First-principles data

formula  space group  case  experiment  method  result
CsCl-type CsI  -  -  -  EOM-CCSD  mean photon energy of the F-centre absorption band by equation-of-motion CCSD 2.25 eV; F-centre transition energy (lowest band component, EOM-CCSD) 2.25 eV; F-band splitting from EOM-CCSD 0.00 eV
monoclinic O7Pb2Ta2  C2  -  -  r2SCAN+rVV10  crystallographic density Dx 9.88 g/cc; E_coh 6.42 eV per atom
L12 Ni3Ge  Pm-3m  -  -  r²SCAN  mean atomic volume 11.0 Å³/atom
tetragonal Al2GaGeIr4Rb  P4/nmm  -  -  r2SCAN+rVV10  crystallographic density Dx 11.11 g/cc; E_coh 5.71 eV per atom; N(EF) 0.237 per eV per atom
LiNbO3-type LiO3Ta  -  -  formation enthalpy -1419.2 kJ/mol, or -2.9418 eV/atom (hexagonal, 298 K)  r²SCAN  ΔEf -2.95 eV per atom
Bi2Sc6N3S2  P-3m1  -  -  r²SCAN  crystallographic density Dx 5.84 g/cc; E_coh 5.49 eV per atom; N(EF) 0.293 per eV per atom
chalcopyrite N2SnZn  -  -  -  r²SCAN  ion-clamped dielectric constant (r²SCAN) 8.26
hexagonal BiLiNi  P63/mmc  (10-12) face, treated as non-magnetic  -  r2SCAN+rVV10  electron work function 4.04 eV
hexagonal MgN18Si16SnTi36  P-6m2  -  -  r²SCAN  shear modulus 121 GPa; Young's modulus 299 GPa
tetragonal B6Ba2Ir6Na3  I4/mmm  -  -  r2SCAN+rVV10  shear modulus 42 GPa; Young's modulus 100 GPa
orthorhombic Co2GeMn2Ni2Sn  Amm2  (001) face  -  RPBE  DFT-RPBE adsorption energy E_ads of O -0.21 eV; DFT-RPBE adsorption energy E_ads of C 0.99 eV; DFT-RPBE ΔΔE_ads(C − O) 1.20 eV
hexagonal As2Ca6Ga2Se5  P63/mmc  neutral vacant Se site, Se-rich  -  r2SCAN+rVV10  E_form 5.13 eV
tetragonal O48Pb16PdTi11Zr4  I4mm  -  -  r2SCANh  crystallographic density Dx 8.02 g/cc
tetragonal Al47PbSi16  I4/mmm  -  -  r²SCAN  mean atomic volume 15.7 Å³/atom
ZnSc4Ga2GeS12  P21  -  -  r²SCAN  crystallographic density Dx 3.03 g/cc; ΔE vs. competing phases 32 meV/atom; E_coh 4.57 eV per atom
tetragonal O4Pd2Tl  I41/a  (121) face  -  r²SCAN  surface formation energy 1.29 J/m²
hexagonal As2Au2CsLa  P63/mmc  (0001) face  -  r²SCAN  electron work function 1.06 eV
tetragonal Li2MgO2  P42/nmc  -  -  r²SCAN  bulk modulus K 94 GPa
orthorhombic OZn  Pbca  -  OZn (P63mc): band gap 3.4 eV (298 K); OZn (zincite, P63mc): density 5.66 g/cm³ (293 K)  HSE  calculated smallest valence-to-conduction band separation at the same k-point 2.54 eV; crystallographic density Dx 5.40 g/cc; ΔE vs. competing phases 29 meV/atom
triclinic BiCsO5S  P-1  (110) face  -  r²SCAN  surface formation energy 0.17 J/m²
monoclinic Hf2KS4  P21/m  (001) face  -  GGA-PBEsol  surface formation energy 0.28 J/m²
BeAl4B2O10  P21/c  -  -  HSE  calculated smallest valence-to-conduction band separation at the same k-point 8.50 eV
BiO2  Pbcn  -  -  r²SCAN  magnetization M 0.00 μ_B/atom
cubic OsV  Pm-3m  (211) face  -  r²SCAN  surface formation energy 3.06 J/m²